Simulation summary

Within DFT (r2SCAN), Nb2B3 in C2/c is found to have a lattice constant a of 3.308 Å, a lattice constant b of 19.49 Å and a lattice constant c of 3.128 Å.
C-site Ge (GeC) in Hf6C in P-31m (1-in-4 replacement) was studied in DFT (r2SCAN), where its lattice constant a equals 5.626 Å, its lattice constant c equals 5.302 Å, its mean distance from the doped site to its 6 nearest neighbours equals 2.552 Å and its change in volume per atom equals 2.935 %.
ZnTi8Sb2 in P-1 was studied in DFT (r2SCAN), where its lattice constant a equals 4.015 Å, its lattice constant b equals 6.941 Å and its lattice constant c equals 7.737 Å.
Within hybrid DFT (HSE06), O-site Se (SeO) (site 1 of 3) in thortveitite-type calcium pyroarsenate (1-in-21 replacement) is found to have a lattice constant a of 7.154 Å, a lattice constant b of 9.119 Å, a lattice constant c of 5.057 Å and a change in volume per atom of 1.739 %.
Within DFT (r2SCAN), In5AuLa in P4/mmm is found to have a lattice constant a of 4.848 Å and a lattice constant c of 7.631 Å.
Within DFT (r2SCAN), AgRh2Si in P4/mmm is found to have a lattice constant a of 2.869 Å and a lattice constant c of 6.832 Å.
Re substituting for W (6-fold site) in HfW2 in P63/mmc (1 in 24) was studied in DFT (r2SCAN), where its lattice constant a equals 5.388 Å, its lattice constant c equals 8.668 Å, its mean distance from the doped site to its 6 nearest neighbours equals 2.671 Å and its change in volume per atom equals -0.233 %.
Ge substituting for P in KNa2Au3P2 in R-3m (1 in 16) was studied in DFT (r2SCAN), where its lattice constant a equals 5.841 Å, its lattice constant c equals 18.92 Å, its mean distance from the doped site to its 3 nearest neighbours equals 2.522 Å and its change in volume per atom equals -0.560 %.